First-principles data

## SrCu2O3 (Cmmm)
r2SCAN+U results
largest atomic moment: 0.59 μB
magnetisation: 0.00 T
lead of parallel spins over the best other order: -167 meV per magnetic atom

## Ru2SeS3 (P21), V on Ru's site
r2SCAN, against HSE06's band edges results
defect's donor level, below the conduction-band bottom: 0.79 eV
defect's deepest level, from the nearer band edge: 0.71 eV

## tetragonal actinium tin telluride (Ac2SnTe) (P4/mmm)
r²SCAN results
computed band gap: 0.00 eV

## AgCdGaS3 (Cm)
r2SCAN+rVV10 results
net moment: 0.00 μB/atom